Computed values

r2SCAN+rVV10 run on monoclinic ordered Ca₃Sb₁.₅As₀.₅ (P2₁/c, No. 14) finished: average Bader charge of Ca = 1.41 e, average Bader charge of Sb = -2.11 e, average Bader charge of As = -2.14 e
r²SCAN run on tetragonal Ga₂IrRh (P4/mmm, No. 123) (remark: metallic, and in good metals electrons carry most of the heat) finished: B/G = 3.16, longitudinal speed of sound = 4.96 km s⁻¹, sound velocity v_T (shear mode) = 2.34 km s⁻¹, average sound velocity = 2.63 km s⁻¹, Debye temperature = 328 K, glass limit of κ_lat = 0.94 W m-1 K-1